Simulation summary

We ran DFT (r2SCAN) on GaSb [F-43m, #216] ([100] compression with full transverse and shear relaxation) and found that its true compressive stress at 0.8% compression is 0.50 GPa, its true compressive stress at 2% compression is 1.25 GPa, its true compressive stress at 4% compression is 2.40 GPa, its true compressive stress at 6% compression is 3.42 GPa, its true compressive stress at 8% compression is 4.37 GPa and its true compressive stress at 10% compression is 5.10 GPa.
When the ligand redistribution Nb(CH3O)5(g) + Zn(C2H5)2(g) → Nb(C2H5)(CH3O)4(g) + Zn(C2H5)(CH3O)(g) is calculated with PW6B95-D3(BJ) on a saddle from the learned potential OrbMol-v2 (remark: not checked against measurements; DFT didn't confirm this saddle), the electronic energy of the singlet transition state relative to the separated reactants is -53.8 kJ/mol.
When a Ga atom (bonded to 4 O and 1 H; to 4 O without the defect; 1.71 Å from the defect) at an O vacancy holding one H (charge +1; as H on metal; the missing O was bonded to 3 Ga; nearest metals Ga at 1.7 Å, Ga at 2.0 Å, Ga at 2.3 Å, Ga at 3.3 Å and In at 3.5 Å) in a-InGaO (In:Ga = 1:1) is calculated with LAK on r2SCAN geometries (remark: such values missed their lab check; a learned potential made the glass), the nuclear quadrupole coupling constant C_Q of ⁷¹Ga is -21.4 MHz.
We ran PBE0-D3(BJ) on r2SCAN+rVV10 geometries on the reaction Si-O + HCl → Si-Cl + H-O of one molecule with one Si-O bond in glassy MgSiO3 (at a representative 1.62 Å Si–O bond, with the attacked Si coordinated by 4 O, and the leaving O by 1 Si and 2 Mg at 97° and 129° to that bond) (remark: the same calculation in r2SCAN+rVV10 missed its lab check on reaction energies; a learned potential made the glass; other bonds change too; the search is unsure in glasses with a metal; the molecule splits at another bond first) and found that its overall reaction energy from the free gas molecule and guest-free glass to the product (negative if downhill) is 2.15 eV.